Computed values

Q: What does r²SCAN give for C6Nb2Sc3Ta (C2/m, No. 12)?
A: The stiffness matrix element C11 is 485 GPa, the stiffness matrix element C12 is 116 GPa, the stiffness matrix element C13 is 119 GPa, the stiffness matrix element C22 is 486 GPa, the stiffness matrix element C23 is 120 GPa and the stiffness matrix element C33 is 456 GPa.

Task: estimate the r²SCAN result for VCo2Rh (P4/mmm).
Answer: atomic volume 12 Å^3/atom

Q: What does r²SCAN give for Nb2Cr4Si5 (Ibam)?
A: The stiffness matrix element C11 is 373 GPa, the stiffness matrix element C12 is 104 GPa, the stiffness matrix element C13 is 58.3 GPa, the stiffness matrix element C22 is 357 GPa, the stiffness matrix element C23 is 61.2 GPa and the stiffness matrix element C33 is 337 GPa.

Task: estimate the r2SCAN+U result for CaF6NiZn (P4_2nm, No. 102).
Answer: magnitude of C_Q(Zn) 4.92 MHz, Zn NQR frequency ν_NQR (highest line) 1.47 MHz, EFG tensor eigenvalue V_zz for Ni -0.76 ×10²¹ V/m², (V_xx − V_yy)/V_zz at the Ni site 0.43, magnitude of C_Q(Ni) 2.97 MHz and Ni NQR frequency ν_NQR (highest line) 1.53 MHz

Q: What does r²SCAN give for ZrTiPt6 (P4/mmm)?
A: The color coordinate L* is 82, the color coordinate a* is -2, the color parameter b* is 1 and the CIE 1976 a,b chroma is 2.

Task: estimate the r²SCAN result for C3Hf2Zr (Pnma, No. 62).
Answer: stiffness matrix element C44 180 GPa, stiffness matrix element C55 198 GPa and stiffness matrix element C66 181 GPa

Task: estimate the r²SCAN result for Mn (P4_132, No. 213).
Answer: ε″ (interband, 3 eV) 15 and ε″ (interband, 5 eV) 9.0

Task: estimate the r²SCAN result for K2TlRh3F12 (R-3m).
Answer: average Bader volume of K 22.9 Å³, average Bader volume of Tl 26.0 Å³, average Bader volume of Rh 12.1 Å³ and average Bader volume of F 14.7 Å³

Task: estimate the r2SCAN+U result for O4TiV2 (Fd-3m, No. 227).
Answer: convex hull distance ΔE_hull 0.0 meV per atom and ρ 4.59 g/cc

Task: estimate the r2SCAN+U result for double perovskite Ca2MnReO6 (P21/c).
Answer: slope of ln(magnetic moment) vs. ln(volume) 0.38 and inverse volume compressibility 141 GPa

Task: estimate the r²SCAN result for La2LuO7Sb (Imma, No. 74).
Answer: EFG tensor eigenvalue V_zz for Lu 21.7 ×10²¹ V/m², (V_xx − V_yy)/V_zz at the Lu site 0.55, magnitude of C_Q(Lu) 1832 MHz, Lu NQR frequency ν_NQR (highest line) 380 MHz, EFG tensor eigenvalue V_zz for Sb 11.3 ×10²¹ V/m² and (V_xx − V_yy)/V_zz at the Sb site 0.30

Q: What does r²SCAN give for Ag6CaGa4 (P-6m2, No. 187)?
A: The average Bader volume of Ca is 15.4 Å³, the average Bader volume of Ag is 20.3 Å³ and the average Bader volume of Ga is 17.1 Å³.